SevenNet-0 (machine-learned potential) run on TaMoCN [P3m1] finished: average volume per atom = 10.9 Å3/atom
HSE06+D3 run on C6H8N10O10 [P-1] finished: maximum distance from H to its first-shell neighbors = 1.028 Å
r²SCAN run on LiRuBi2O6 [R3] (remark: not the ground state) finished: direction-averaged hole mass mh (harmonic mean) = 1.286 m0, maximum atom-resolved spin moment = 1.958 μB
rev-vdW-DF2 run on VNbS2Se2 [P-3m1] finished: net magnetic moment μ = 0.09 Bohr magnetons per atom
r²SCAN run on Nb4Al [Fmmm], +1.5% strain applied along the [001] axis finished: maximum distance from Nb to its first-shell neighbors = 3.386 Å, strain averaged over the two transverse directions = -0.416 %
SevenNet-l3i5 (machine-learned potential) run on Pb2In2O5 [Immm] (remark: without LO-TO splitting) finished: highest optical phonon frequency at Γ = 798 cm-1
HSE run on Mg2Co3Ga [R-3m] finished: DOS near EF (about ±0.2 eV) = 0.201 states/eV per atom, spin polarization P close to the Fermi level = 32.02 %, maximum atom-resolved spin moment = 2.019 μB
r2SCAN+rVV10 run on CO2 [Pbcn] finished: calculated band-gap energy = 7.23 eV